compound  space group  system  method  remark  result
the gas-phase dissociative electron attachment e⁻ + Ir(allyl)(CO)2 → Ir(CO)2⁻ + allyl  -  -  ωB97M-V//ωB97X-D3(BJ)  not checked against measurements; far from the other functionals  thermochemical threshold at 0 K 1.73 eV
AlN(0001), with NH2 on three in four of the top Al atoms and NH3 on the rest  -  C atom (in C4HF5; bonded to 2 F and C, and to N of the surface) of reacted hexafluorobutadiene (split into C4HF5 (with H from the slab, on N) and F (with no bond to the surface)), coverage 1.00 per nm²  HSE06 ΔSCF on r2SCAN+rVV10 geometries  not checked against measurements; the slab has an unscreened polarization field; other products may be lower  ΔBE(C 1s) vs. C bonded to 2 F and C in C4F6(g) -2.18 eV
Ca-doped wurtzite ZnO with Ca on 33.3% of cation sites  -  fully relaxed, single Zn32Ca16O48 SQS, single domain  r2SCAN+rVV10  -  clamped-ion piezoelectric coefficient e33 -0.49 C/m2; e33, ionic part 2.38 C/m2; clamped-ion elastic stiffness C33 232 GPa
amorphous InGaZnO4  -  O atom (bonded to 2 In and 2 Zn; 3.58 Å from the defect) at an O vacancy (charge 0; the missing O was bonded to 2 Ga and 2 Zn; nearest metals Ga at 1.4 Å, Zn at 1.6 Å, Zn at 2.3 Å, Ga at 2.4 Å and Zn at 3.5 Å)  LAK on r2SCAN geometries  such values missed their lab check; a learned potential made the glass; the sign means little, as η is near 1  ¹⁷O NMR quadrupolar coupling parameter C_Q 0.87 MHz
amorphous indium gallium zinc oxide with an atomic ratio of In:Ga:Zn = 3:1:1  -  O atom (bonded to 3 In and 1 Zn at 1.99 to 2.33 Å), pristine, quenched model 3  r2SCAN  such values missed their lab check; a learned potential made the glass  ¹⁷O NMR quadrupolar coupling parameter C_Q -3.02 MHz; quadrupole asymmetry parameter η 0.89
amorphous hydrogenated silicon with 10 at.% hydrogen content (simulated as H12Si108)  -  reaction Si-Si + H2O → Si-OH + H-Si of one molecule with one Si-Si bond, at one 2.35 Å bond picked as typical, with the attacked Si bonded to 4 Si, and the leaving Si to 4 Si at angles of 98°, 100° and 102° to the bond, with the molecule beside it, before it reacts  r2SCAN+rVV10  a learned potential made the glass  net atomic charge on the attacked Si (Bader) 0.02 e; net Bader charge on the departing Si 0.12 e; Bader charge on the O atom of the molecule -1.31 e; Bader charge of the transferred hydrogen 0.58 e
bare RuAl(110) surface  -  C atom (in C2H5; bonded to 3 H and C, and to Ru of the surface; one of 2 alike) of reacted GaEt3 (split into C2H5Ga (on Al and Ru) and 2 × C2H5 (on Ru)), surface coverage 1.00 nm⁻²  r2SCAN ΔSCF on r2SCAN+rVV10 geometries  not checked against measurements; other products may be lower  C 1s BE shift referenced to C with 3 H and one C as bonded neighbours in triethylgallium vapour, after addition of the adsorbate-free substrate's work function -0.30 eV; initial-state part of the C 1s shift (relative to C bonded to 3 H and C in gaseous GaEt3, after adding the adsorbate-free surface's work function) 2.49 eV; final-state (screening) part of the C 1s shift (relative to C bonded to 3 H and C in gaseous GaEt3, after adding the adsorbate-free surface's work function) -2.79 eV
Ga1 N1  P63mc  wurtzite phase, (0001) biaxial tension, equal in-plane strains, zero stress normal to the plane  r2SCAN  -  ε⊥ at biaxial strain ε∥ = 12% -5.8 %; ε⊥ at biaxial strain ε∥ = 14% -7.7 %; ε⊥ at biaxial strain ε∥ = 15% -9.6 %; ε⊥ at biaxial strain ε∥ = 15.2% -10.7 %; ε⊥ at biaxial strain ε∥ = 16% -20.7 %
As1 Ga1  F-43m  Si_As at the Ga core of the 30° Shockley partial dislocation, Burgers vector 1/6⟨112⟩, line along ⟨110⟩, glide plane (111), core structure: glide set, with its core atoms paired along the line, one defect per 16.0 Å of line  r2SCAN  not checked against measurements; includes the potential of a charged line, which depends on the cell  (+1/-1) transition level above the bulk valence band maximum for the defect at the dislocation core 0.44 eV
O-precovered Mo(110) (0.5 ML, 3-fold hollows, 2×1 overlayer)  -  reaction Ti(NMe2)4 → Ti(NMe2)3* + NMe2* (dissociative adsorption), 1.12 nm² surface cell  r2SCAN+rVV10  this method missed its lab check on barriers; a lower path may exist  activation energy with respect to the adsorbed reactant 0.02 eV; TS energy vs. separated reactants -2.22 eV; reverse activation energy 0.40 eV; energetic span δE, max(Ej − Ei) with state j after state i 0.02 eV
bare NiAl(110)  -  O atom (in C5CrO5; bonded to C; one of 4 alike) of reacted Cr(CO)6 (split into C5CrO5 (on Al and Ni) and CO (on Ni)), coverage 1.08 per nm²  PBEsol ΔSCF on r2SCAN+rVV10 geometries  its lab check passed, but had no case like this; other products may be lower  O 1s BE (vs. EF, one-point calibration to experiment) 531.96 eV
β-Si3N4  P63/m  S on N's site, charge -2, spin 1/2, on the N site with 3 Si at a mean 1.74 Å, about C1 symmetry, nucleus: Si with 4 N at 1.70 to 1.75 Å, 5.49 Å from the atom with the most spin  DD-PBE0 on HSE06 geometries  this charge is never the stable one  spin-up minus spin-down electron count in the atom's Voronoi cell 0.005 electrons